1. CoNi4Si10 (space group #12), (0 0 1) face, 8.1 Å thick film: vdW-DF2 surface formation energy 1.01 J/m^2
2. WMoSi4 (space group C2/m), (100) surface, 15.8 Å film: MACE-MPA-0 (machine-learned potential) surface formation energy 2.22 J/m^2
3. TiMoSi2 (space group #31), (1 0 0) face, 7.9 Å thick film: PET-OMat-S (machine-learned potential) surface formation energy 1.82 J/m^2
4. WNb (space group Cmmm), (010) surface, 18.2 Å film: PET-OMat-S (machine-learned potential) surface formation energy 2.59 J/m^2
5. tetragonal lanthanum dicarbide (space group #139), (0 0 1) face, 13.1 Å thick film: DFT (PBE) surface formation energy 0.78 J/m^2
6. Heusler ScAu2In, (1 1 0) face, 7.1 Å thick film: PET-MAD-S 1.6 (machine-learned potential) surface formation energy 1.04 J/m^2
7. rock-salt scandium monosulfide (space group #225), (1 1 0) face, 9.1 Å thick film: DFT (PBEsol) surface formation energy 1.17 J/m^2
8. ScCu2AlO4 (space group P-3m1), (11-20) surface, 7.5 Å film: rigid-ion Morse (force field) surface formation energy 1.09 J/m^2
9. AuGe2 (space group #225), (3 1 1) face, 5.6 Å thick film: DFT (PBEsol) surface formation energy 0.74 J/m^2
10. B2NP (space group R3m), (11-20) surface, 8.7 Å film: DFT-LDA (remark: doubtful: it includes the strain energy of another functional's geometry) surface formation energy 0.80 J/m^2
11. InGa3As4 (space group #8), (0 1 0) face, 10.4 Å thick film: PET-MAD-S 1.6 (machine-learned potential) surface formation energy 0.54 J/m^2
12. TiMoC (space group #156), (11-20) face, 7.5 Å thick film: DFT-LDA (remark: doubtful: it includes the strain energy of another functional's geometry) surface formation energy 3.49 J/m^2
13. theta-alumina (space group #12), (0 0 1) face, 10.9 Å thick film: DFT (PBEsol) surface formation energy 1.68 J/m^2; vs measured: Al2O3 (phase not stated): mean surface energy = 0.905 J/m² (polycrystal)
14. pyrite-type nickel disulfide, (0 0 1) face, 8.3 Å thick film: DFT (PBE) surface formation energy 0.24 J/m^2
15. KNaLi2Te2 (space group #51), (1 1 0) face, 4.6 Å thick film: DFT (PBEsol) surface formation energy 0.32 J/m^2
16. alpha-lanthanum sulfide, (0 1 0) face, 8.2 Å thick film: PBEsol+D3 (remark: doubtful: it includes the strain energy of another functional's geometry) surface formation energy 1.24 J/m^2